{"compound": "NaLa₂₃V₇O₄₈P", "space_group": "Pm, no. 6", "method": "HSE06", "remark": "the magnetic order is undecided", "magnetic moment per atom [μB per atom]": 0.17}
{"compound": "CoTaB₂", "space_group": "Pnma, no. 62", "method": "r²SCAN", "magnetic moment per atom [μB per atom]": 0.00}